First-principles data

Mg3CaSe4 (space group Cm) by DFT-r2SCAN => lowest optical phonon at the zone centre (negative if imaginary) 43.93 cm⁻¹, mean electronic relative permittivity 4.140, long-wavelength refractive index (mean over directions) 2.035
Nb2S5 (space group C2/m) by DFT-PBEsol => lowest optical phonon at the zone centre (negative if imaginary) 13.98 cm⁻¹
TiMnRhGe (space group F-43m), +1.6% biaxial strain in the (001) plane by DFT-r2SCAN => lowest optical phonon at the zone centre (negative if imaginary) 202.6 cm⁻¹
wurtzite ZnO (space group P63mc), -2.4% biaxial strain in the (10-10) plane by MACE-MPA-0 (machine-learned potential) => lowest optical phonon at the zone centre (negative if imaginary) 88.06 cm⁻¹
ZrTi2HfN4 (space group P3m1) by MACE-MPA-0 (machine-learned potential) => lowest optical phonon at the zone centre (negative if imaginary) 109.2 cm⁻¹
Fe4Nb (space group I4/mmm) by DFT-PBEsol => lowest optical phonon at the zone centre (negative if imaginary) 140.2 cm⁻¹
Mg3Cd5S5Te3 (space group P3m1) by DFT-PBEsol => lowest optical phonon at the zone centre (negative if imaginary) 15.86 cm⁻¹, mean lattice thermal conductivity at 300 K 2.537 W/(m K), lattice thermal conductivity across the c axis at 300 K 3.373 W/(m K), lattice thermal conductivity along the c axis at 300 K 0.866 W/(m K), mean lattice thermal conductivity at 300 K with a single isotope of each element 2.599 W/(m K)
delafossite silver indium oxide, uniaxial [1-100] strain of +1.2% by DFT-PBEsol => lowest optical phonon at the zone centre (negative if imaginary) 83.97 cm⁻¹
Ga5N4As (space group I-4m2), at the lattice parameters of Al5N4As by DFT-r2SCAN => lowest optical phonon at the zone centre (negative if imaginary) 68.90 cm⁻¹
V3C2N (space group Immm), (001) plane strained biaxially by +1.5%, remaining dimensions unchanged by DFT-PBEsol => lowest optical phonon at the zone centre (negative if imaginary) 64.36 cm⁻¹
calcium disulfide (CaS2) (space group Cmcm) by HISS => lowest optical phonon at the zone centre (negative if imaginary) -53.53 cm⁻¹
Ag3SO4F (space group P-43m) by HISS => lowest optical phonon at the zone centre (negative if imaginary) 46.08 cm⁻¹
Cd3MgTe4 (space group P-4m2), at the lattice parameters of MgZn3Te4 by DFT-PBEsol => lowest optical phonon at the zone centre (negative if imaginary) -29.57 cm⁻¹
ZnHgS2 (space group Pna2_1), +2% equibiaxial strain in (001) by DFT-r2SCAN => lowest optical phonon at the zone centre (negative if imaginary) 29.43 cm⁻¹
LuSbO4 (space group C2/m) by DFT-PBEsol => lowest optical phonon at the zone centre (negative if imaginary) 78.18 cm⁻¹, mean electronic relative permittivity 3.833, long-wavelength refractive index (mean over directions) 1.958
Rb2AuH5 (space group I4mm), +1.2% biaxial strain in the (001) plane by PET-MAD-S 1.6+D3(BJ) (machine-learned potential) => lowest optical phonon at the zone centre (negative if imaginary) 74.22 cm⁻¹
CrB-type yttrium monosilicide (space group Cmcm) by DFT-PBEsol => lowest optical phonon at the zone centre (negative if imaginary) 151.0 cm⁻¹
TiNbNi2Zn2 (space group P-3m1) by PET-OMat-S (machine-learned potential) => lowest optical phonon at the zone centre (negative if imaginary) 90.11 cm⁻¹
NdIr2 (space group Fd-3m) by MACE-MPA-0 (machine-learned potential) => lowest optical phonon at the zone centre (negative if imaginary) 75.07 cm⁻¹
MoMnFeAl (space group P4mm), +3.6% biaxial strain in the (100) plane by DFT-r2SCAN => lowest optical phonon at the zone centre (negative if imaginary) 117.2 cm⁻¹
Ga6P3SbAs2 (space group Cm) by GFN1-xTB (tight binding) => lowest optical phonon at the zone centre (negative if imaginary) 35.16 cm⁻¹
Pd8B3C (space group P422) by DFT-HSE06 => lowest optical phonon at the zone centre (negative if imaginary) -195.8 cm⁻¹
monoclinic arsenic telluride, uniaxial [001] strain of -1.5% by r2SCAN+D3(BJ) => lowest optical phonon at the zone centre (negative if imaginary) 40.33 cm⁻¹
HfVCN (space group I4_1md) by DFT-PBEsol => lowest optical phonon at the zone centre (negative if imaginary) 155.8 cm⁻¹